r2SCAN+rVV10 run on unsupported (-101) nanosheet comprising 8 cationic layers of m-ZrO2 (P21/c), 35 Å² surface cell, 1 NH3 added to each of the top and bottom faces (remark: not checked against measurements) finished: surface stress along the cell's 5.23 Å edge (positive if tensile) = -1.61 N/m, surface stress perpendicular to the cell's 5.23 Å edge (positive if tensile) = 4.10 N/m, magnitude of the shear surface stress along the cell's 5.23 Å edge = 0.00 N/m